Computed values

Task: estimate the r2SCAN+rVV10 result for the reaction HfBr3* + F* + HBr(g) → HfBr4* + HF(g) at a top Hf atom (originally bonded to 5 F and 1 O) on amorphous-phase HfO2, θ(F) = 6.7 nm⁻² (cell area 1.19 nm²) (remark: not checked against measurements; a state may be metastable; one patch of a glass that a learned potential made; the surface is metastable, as it has a lower form).
Answer: reaction energy of the ligand's uptake 0.23 eV

Q: What does rev-vdW-DF2//r2SCAN+rVV10 give for the reaction AlH* + F* + H2(g) → AlH2* + HF(g) at a top Al atom (originally bonded to 3 O and 3 F) on (0001) surface of fluorinated α-Al2O3, 15.3 F atoms/nm² (cell area 1.37 nm²) (remark: not checked against measurements)?
A: The reaction energy of the ligand's uptake is 2.00 eV.